Calculated properties

* 4H-SiC (P6₃mc), (Ti_Si + Nᵢ) complex, 4H polytype, charge 0, Cs symmetry, local vibrational mode: the 2nd highest of 2, mostly of atoms other than the defect's N, in a phonon gap: PBEsol at r²SCAN's lattice (remark: its lab check passed, but had no case like this) harmonic wavenumber 660 cm-1
* interstitial-type F defect near the boundary of non-crystalline HfO₂ on non-crystalline InGaZn₄O₇, 0.4 Å into the amorphous InGaZn4O7 from interface 2, bonded to 2 Hf at charge +1, bonded to 1 Hf at charge -1: HISS (remark: one site in one model; a metastable level in HSE06; the glass itself may hold the carrier; includes a wider rearrangement of the stack; involves a charge at which the stack's own anions bond to each other; the defect moves or rebonds away from this site; not converged with the cell's size; the same calculation in HSE06 missed its lab check) transition level above valence band of amorphous InGaZn4O7 (+1/0) 3.07 eV
* α-Al₂O₃, point defect Co_Al, net spin 2 μB at charge 0 and 3 μB at charge -1, in a metastable form at charge 0: HISS (remark: a lower electronic state was found; such barriers missed their lab check, and real ones can be far lower) Marcus capture barrier (hole capture at charge -1) 0.33 eV
* MgO (Fm-3m), Ga on Mg's site next to interstitial H, charge -1, spin 1/2, about C3v symmetry, nucleus: Mg with 6 O at 1.94 to 2.13 Å, 4.21 Å from the atom with the most spin, mean of 3 alike: DD-PBE0 on HSE06 geometries (remark: this charge is never the stable one) quadrupole coupling eQVzz/h of ²⁵Mg -9.92 MHz, net spin on the atom (in its Voronoi cell) 0.003 electrons
* freestanding (111) membrane of 5 cation layers taken from the rhombohedral R3 polymorph of HfO₂, indexed on a 5.1 × 5.1 × 5.1 Å cell, with 2 × (O replaced by 2 F) on each face per 44 Å² cell, faces named by its polarization as cut: LDA on r²SCAN+rVV10 geometries (remark: not checked against measurements; the film left that phase as it relaxed, and what it became depends on the search) excess energy per surface area (mean of both faces, relative to the crystal and free HF and H2O at 0 K) -0.422 J/m², energy relative to the bulk monoclinic (P21/c) phase and free HF and H2O at 0 K 67.0 meV per cation, vacuum level at the polarization's positive face minus that at its negative face 0.00 eV
* gaseous Pt(CH2CHCH2)2(NH2)2: ωB97X-D3(BJ) (remark: a species has a lower, rearranged form) dipole moment 2.47 D
* baddeleyite (ZrO₂), (Y_Zr + V_O) complex, in its lowest form at each charge: DD-r²SCAN (remark: not checked against measurements) lowest principal value of the elastic dipole (positive if it expands the crystal) (charge +1, Fermi level at the valence band top) 3.7 eV, middle principal value of the elastic dipole (positive if it expands the crystal) (charge +1, Fermi level at the valence band top) 6.8 eV, highest principal value of the elastic dipole (positive if it expands the crystal) (charge +1, Fermi level at the valence band top) 7.7 eV
* α-cristobalite SiO2(101) with 4.9 single silanols per nm², band of the Si-O stretch of OH bonded to Si (mixed with the bend of OH bonded to Si; motion of the slab's own bonds; the lower in wavenumber of 2 such; 3 modes per cell) at the reacting site before the step Sn-O-H* + HfCl4 → Sn-O-HfCl3* + HCl (earlier: SnCl4 binds at O-H and loses Cl as HCl, then H2O replaces the grafted group's Cl with OH, releasing HCl (three times)), 1.6 nm² cell: PBEsol (remark: not checked against measurements; rough, from few k-points) infrared intensity (per cell, summed over both in-plane directions) 470 km/mol
* initially adsorbate-free Ru(0001) slab with O added at an areal density of 11.9 nm⁻², recoil ejection of O from the surface, kick along the outward normal to the O atom, which has 3 O-Ru bonds to the surface and is outermost, 0.76 nm² cell at 0 K, one trajectory after a recoil of 5.392 eV: r²SCAN molecular dynamics rise of the O (at 7.06 fs) 0.53 Å, rise of the O (at 16.97 fs) 1.05 Å, rise of the O (at 32.61 fs) 1.57 Å, rise of the O (at 53.61 fs) 2.06 Å
* oxidation of the Si–Ge bond in the SiGe cluster model SiH₂(GeH₃)-GeH₃ by H₂O₂ in aqueous solution, no further explicit waters, etchant at 1 mol/L, one-step oxidation: LC-ωPBE-D3(BJ)/SMD//B3LYP-D4 (remark: this method missed its lab check; the change with temperature is unreliable; ωB97M-V's barriers for Ge and SiGe are far above those from measured etch rates) log10 of the Eyring rate per bond in s⁻¹ (80 °C, 1 mol/L of etchant) -14.9
* ring opening of adsorbed cyclo[C(CH₃)(NCH₃)N(CH₃)Si] to SiC(CH₃)(NCH₃)₂* on Co(0001): RPBE//rev-vdW-DF2 (remark: not checked against measurements) reaction energy (each species adsorbed separately) 0.65 eV
* non-crystalline In–Ga–Zn oxide with [In]:[Ga]:[Zn] = 1:3:2, O atom (bonded to 3 Ga; 3.14 Å from the defect) at an O vacancy (charge 0; the missing O was bonded to 2 Ga and 1 Zn; nearest metals Ga at 1.7 Å, Ga at 1.7 Å, Zn at 2.8 Å, Ga at 3.2 Å and Ga at 3.3 Å): LAK on r²SCAN geometries (remark: such values missed their lab check; a learned potential made the glass) quadrupole coupling C_Q of ¹⁷O 4.63 MHz
* interstitial Mo in amorphous SrTiO₃, charge +6, Fermi level at mid-gap, mean over cells' lowest sites: r2SCAN (remark: not checked against measurements; a learned potential made the glass) solution energy (against bulk Mo) -0.02 eV, solution energy (against a free Mo atom) -5.64 eV
* silicon (100) surface in the 2×1 reconstruction with one hydrogen atom at each end of every dimer, etch step (*Si)2(*SiH)SiH + H2O2(g) → (*Si)(*SiH)SiH(OH) + *Si(OH) (H2O2 breaking the Si-Si back bond; biaxially strained by +2%), 1.23 nm² cell: r²SCAN+rVV10 zero-point correction to the reaction energy (from the separated reactants to the product) 0.06 eV
* the aqueous reaction SiF3(Si(GeH3)3) + H2O → SiF3(OH) + SiH(GeH3)3, undissociated molecules at 1 mol/L in pure water, no explicit solvent: ωB97M-V/SMD//B3LYP-D4 (remark: checked against only a few measurements) Gibbs energy of reaction at 25 °C -102.2 kJ/mol, electronic energy of reaction -80.3 kJ/mol
* dissociation of adsorbed HCOOH into adsorbed HCO and adsorbed OH on Mo(321) bearing 1.8 acetylacetonate ligands per nm², 1.67 nm² cell, acac: acetylacetonate: RPBE//rev-vdW-DF2 (remark: the layer has a lower arrangement that the search missed) activation barrier from the adsorbed reactant 0.53 eV, reverse activation barrier from the separately adsorbed products 2.06 eV